{"formula": "tetragonal HfNi2Rh", "sg": "P4/mmm, No. 123", "case": "neutral hafnium vacancy, 32-atom simulation cell", "xc": "PBEsol+DMFT", "maximum PM-phase persistent d-shell moment [Bohr magnetons]": 0.236, "maximum short-time (τ = 0) d-shell moment [Bohr magnetons]": 1.201}
{"formula": "tetragonal CrPt14Rh", "sg": "P4/mmm, No. 123", "case": "neutral platinum vacancy (site 2 of 5), 32-atom simulation cell", "xc": "PBEsol+DMFT", "maximum PM-phase persistent d-shell moment [Bohr magnetons]": 3.608, "maximum short-time (τ = 0) d-shell moment [Bohr magnetons]": 3.827}
{"formula": "monoclinic C4CoFeMn2", "sg": "C2, No. 5", "xc": "PBEsol+DMFT", "maximum PM-phase persistent d-shell moment [Bohr magnetons]": 0.648, "maximum short-time (τ = 0) d-shell moment [Bohr magnetons]": 1.945, "mass enhancement factor": 1.821}
{"formula": "orthorhombic CdP2", "case": "titanium replacing cadmium, 1-in-8 replacement", "xc": "PBEsol+DMFT", "maximum PM-phase persistent d-shell moment [Bohr magnetons]": 1.902, "maximum short-time (τ = 0) d-shell moment [Bohr magnetons]": 2.173}
{"formula": "VSn2", "sg": "P6422", "xc": "PBEsol+DMFT", "maximum PM-phase persistent d-shell moment [Bohr magnetons]": 0.791, "maximum short-time (τ = 0) d-shell moment [Bohr magnetons]": 2.179, "mass enhancement factor": 1.729}
{"formula": "ScMn3Ni8", "sg": "P3m1", "case": "Mo substituting for Mn (next to 3 Mn, 12 Ni and 1 Sc), 1 in 9", "xc": "PBEsol+DMFT", "maximum PM-phase persistent d-shell moment [Bohr magnetons]": 3.753, "maximum short-time (τ = 0) d-shell moment [Bohr magnetons]": 3.871}
{"formula": "cubic NiPt3Si4Ta4", "sg": "P-43m, No. 215", "xc": "PBEsol+DMFT", "maximum PM-phase persistent d-shell moment [Bohr magnetons]": 0.055, "maximum short-time (τ = 0) d-shell moment [Bohr magnetons]": 1.028, "mass enhancement factor": 1.013}
{"formula": "orthorhombic As4Ba2Fe2OTi2", "sg": "Fmmm, No. 69", "xc": "PBEsol+DMFT", "maximum PM-phase persistent d-shell moment [Bohr magnetons]": 0.481, "maximum short-time (τ = 0) d-shell moment [Bohr magnetons]": 1.859}
{"formula": "chalcopyrite CuInS2", "sg": "I-42d, No. 122", "case": "ruthenium replacing indium, 1-in-8 replacement", "xc": "PBEsol+DMFT", "maximum PM-phase persistent d-shell moment [Bohr magnetons]": 0.595, "maximum short-time (τ = 0) d-shell moment [Bohr magnetons]": 1.569}
{"formula": "cubic CMn4", "sg": "Pm-3m, No. 221", "xc": "PBEsol+DMFT", "maximum PM-phase persistent d-shell moment [Bohr magnetons]": 3.832, "maximum short-time (τ = 0) d-shell moment [Bohr magnetons]": 3.939}
{"formula": "GeO3Zn ilmenite", "case": "cobalt replacing zinc, 12.5% Co-doped", "xc": "PBEsol+DMFT", "maximum PM-phase persistent d-shell moment [Bohr magnetons]": 2.882, "maximum short-time (τ = 0) d-shell moment [Bohr magnetons]": 2.904}
{"formula": "NiAsS", "sg": "P213", "case": "neutral S-on-As antisite, 24-atom cell", "xc": "PBEsol+DMFT", "maximum PM-phase persistent d-shell moment [Bohr magnetons]": 0.249, "maximum short-time (τ = 0) d-shell moment [Bohr magnetons]": 1.075}
{"formula": "tetragonal B2FeNb2", "sg": "P4/mbm, No. 127", "case": "platinum replacing iron, 1-in-6 replacement", "xc": "PBEsol+DMFT", "maximum PM-phase persistent d-shell moment [Bohr magnetons]": 1.537, "maximum short-time (τ = 0) d-shell moment [Bohr magnetons]": 2.155}
{"formula": "triclinic FeO5PZn", "sg": "P-1, No. 2", "xc": "PBEsol+DMFT", "maximum PM-phase persistent d-shell moment [Bohr magnetons]": 4.707, "maximum short-time (τ = 0) d-shell moment [Bohr magnetons]": 4.734}
{"formula": "orthorhombic Pd2Se3", "sg": "Cmcm, No. 63", "xc": "PBEsol+DMFT", "maximum PM-phase persistent d-shell moment [Bohr magnetons]": 0.029, "maximum short-time (τ = 0) d-shell moment [Bohr magnetons]": 0.806}
{"formula": "tetragonal MnNSiY", "sg": "P4/nmm, No. 129", "case": "(100) slab, 3.6 Å thin film", "xc": "PBEsol+DMFT", "maximum PM-phase persistent d-shell moment [Bohr magnetons]": 1.447, "maximum short-time (τ = 0) d-shell moment [Bohr magnetons]": 2.461, "mass enhancement factor": 2.472}
{"formula": "tetragonal Bi2CoLa4", "sg": "I4/mmm, No. 139", "case": "(100) slab, 5.0 Å thin film", "xc": "PBEsol+DMFT", "maximum PM-phase persistent d-shell moment [Bohr magnetons]": 0.075, "maximum short-time (τ = 0) d-shell moment [Bohr magnetons]": 1.421, "mass enhancement factor": 1.033}
{"formula": "L12 Ir3Ti", "case": "(111) slab, 8.9 Å thin film", "xc": "PBEsol+DMFT", "maximum PM-phase persistent d-shell moment [Bohr magnetons]": 0.105, "maximum short-time (τ = 0) d-shell moment [Bohr magnetons]": 1.564, "mass enhancement factor": 1.026}
{"formula": "Zr2PdAu", "sg": "P4/mmm", "xc": "PBEsol+DMFT", "maximum PM-phase persistent d-shell moment [Bohr magnetons]": 0.000, "maximum short-time (τ = 0) d-shell moment [Bohr magnetons]": 0.763}
{"formula": "orthorhombic LaMn2NSi", "sg": "Cmcm, No. 63", "case": "(100) slab, 7.6 Å thin film", "xc": "PBEsol+DMFT", "remark": "not the ground state", "maximum PM-phase persistent d-shell moment [Bohr magnetons]": 3.070, "maximum short-time (τ = 0) d-shell moment [Bohr magnetons]": 3.352}
{"formula": "tetragonal CoTi3Zn2", "sg": "P4/mmm, No. 123", "case": "nickel replacing cobalt, 1-in-4 replacement", "xc": "PBEsol+DMFT", "maximum PM-phase persistent d-shell moment [Bohr magnetons]": 0.471, "maximum short-time (τ = 0) d-shell moment [Bohr magnetons]": 1.756}
{"formula": "FeIn2Se4", "sg": "I-4", "xc": "PBEsol+DMFT", "maximum PM-phase persistent d-shell moment [Bohr magnetons]": 3.809, "maximum short-time (τ = 0) d-shell moment [Bohr magnetons]": 3.843}
{"formula": "triclinic Ag2CoF6Pd", "sg": "P-1, No. 2", "case": "(110) slab, 6.4 Å thin film", "xc": "PBEsol+DMFT", "maximum PM-phase persistent d-shell moment [Bohr magnetons]": 2.852, "maximum short-time (τ = 0) d-shell moment [Bohr magnetons]": 2.876}
{"formula": "tetragonal Ni8P", "sg": "I4/mmm, No. 139", "case": "platinum replacing nickel (next to 11 Ni and 1 P), 1-in-24 replacement", "xc": "PBEsol+DMFT", "maximum PM-phase persistent d-shell moment [Bohr magnetons]": 0.234, "maximum short-time (τ = 0) d-shell moment [Bohr magnetons]": 1.035}